Computed values

diamond cubic silicon (Fd-3m), (V_Si + Se_Si) complex, charge +1, spin 1/2, about Cs symmetry, nucleus: Si with 4 Si at 2.35 to 2.36 Å, 5.89 Å from the atom with the most spin
functional: HSE06
spin-up minus spin-down electron count in the atom's Voronoi cell: 0.015 electrons
l = 0 projected spin population in the atom's PAW sphere: 0.001 electrons
l = 1 component of the spin population in the atom's PAW sphere: 0.005 electrons

4H-silicon carbide, (V_Si + Ti_Si) complex, 4H polytype, charge -2, spin 1, on the hexagonal site of Si and the quasi-cubic site of Si, about Cs symmetry, nucleus: Si with 4 C at 1.83 to 1.91 Å, 1.83 Å from the atom with the most spin, mean of 2 alike, the 2nd highest in isotropic coupling's size of 3 such
functional: HSE06
spin-up minus spin-down electron count in the atom's Voronoi cell: 0.008 electrons
l = 0 projected spin population in the atom's PAW sphere: -0.003 electrons
l = 1 component of the spin population in the atom's PAW sphere: -0.005 electrons
d-orbital spin population in the atom's PAW sphere: 0.009 electrons

baddeleyite-type hafnium oxide, point defect C_O, charge -1, spin 1/2, on the O site with 4 Hf at a mean 2.20 Å, about C1 symmetry, nucleus: Hf with 6 O at 2.04 to 2.27 Å and 1 C at 2.27 Å, 2.27 Å from the atom with the most spin
functional: r2SCAN on HSE06 geometries
remark: this charge is never the stable one
spin-up minus spin-down electron count in the atom's Voronoi cell: 0.091 electrons

β-Si3N4 (P63/m), As on N's site, charge -3, spin 1/2, on the N site with 3 Si at a mean 1.74 Å, about C1 symmetry, nucleus: Si with 4 N at 1.75 to 1.79 Å, 2.63 Å from the atom with the most spin
functional: PBEsol on HSE06 geometries
remark: this charge is never the stable one
spin-up minus spin-down electron count in the atom's Voronoi cell: 0.032 electrons